Calculated properties

1. ordered AlSe0.5S0.5 in Pmn2_1, orthorhombic, uniaxially strained by +1.6% along [100]: DFT (PBEsol) energy relative to the unstrained cell 1.426 meV/atom, uniaxial stress, positive in tension 1.254 GPa
2. Ga3CoHo in Pm-3m, cubic: DFT (PBE) lattice constant a 6.306 Å
3. Y2Sc4GaN7 in I4mm: PET-OMAD-S+D3(BJ) (machine-learned potential) volume 11.7 Å³/atom
4. scrutinyite (PbO2): PET-OMAD-S+D3(BJ) (machine-learned potential) lowest optical phonon at the zone centre (negative if imaginary) 71.77 cm⁻¹